| formula | symmetry | case | theory | remark | formation energy [eV] |
|---|---|---|---|---|---|
| BaCaLa | P4/nmm | neutral La vacancy, 24-atom cell, from the pure elements | AM05 | doubtful: it includes the strain energy of another functional's geometry | 2.70 |
| Ba1 Fe1 H8 Mg2 | P3̄m1, trigonal | neutral H vacancy (1-fold site), vs. pure elements, 36 atoms/cell | r2SCAN+rVV10 | - | 1.47 |
| Mg1 O8 Ta2 Ti1 | C2, monoclinic | neutral antisite Ti on the Ta sublattice (8-fold site), vs. pure elements, 24 atoms/cell | r2SCAN+D3(BJ) | doubtful: it includes the strain energy of another functional's geometry | 2.69 |
| Ag1 Au5 | P4/mmm, tetragonal | neutral C interstitial, supercell size: 24 atoms, chemical potential limit: Ag-rich | vdW-DF-cx | doubtful: it includes the strain energy of another functional's geometry | 4.21 |
| Cu1 Ni1 | R3̄m, rhombohedral | neutral Cu vacancy, supercell size: 36 atoms, chemical potential limit: Ni-rich | r²SCAN | - | 1.27 |
| Au1 Ru2 Y5 | Fmmm, orthorhombic | neutral Ar interstitial, vs. pure elements, 32 atoms/cell | HSE06 | doubtful: it includes the strain energy of another functional's geometry | 3.89 |
| C2 In1 Sn1 Y4 | P6̄m2, hexagonal | neutral Sn interstitial, vs. pure elements, 32 atoms/cell | r²SCAN | doubtful: a reported test of magnetic order or of stability may not show what is said of it | -1.03 |
| Al4 Ni1 Pt1 Rh2 | R3̄m, rhombohedral | neutral antisite Ni on the Pt sublattice, vs. pure elements, 32 atoms/cell | SevenNet-0 (machine-learned potential) | - | 0.77 |
| Pb2 Se1 Sn1 Te2 | P1, triclinic | neutral antisite Sn on the Te sublattice (site 1 of 4), vs. pure elements, 24 atoms/cell | SCAN+rVV10 | doubtful: it includes the strain energy of another functional's geometry | 1.40 |
| In4 P3 Sb1 | Pmm2, orthorhombic | neutral P vacancy (site 2 of 2), vs. pure elements, 32 atoms/cell | PET-OMat-S (machine-learned potential) | - | 1.96 |
| Ti12PtIn3 | P4/mmm | neutral Pt-on-In antisite (site 2 of 2), 32-atom cell, from the pure elements | PBEsol | - | -1.25 |
| Mg2Zn4S3Se3 | Cm | neutral Se vacancy (next to 1 Mg and 3 Zn), 48-atom cell, from the pure elements | HSE06 | - | 3.85 |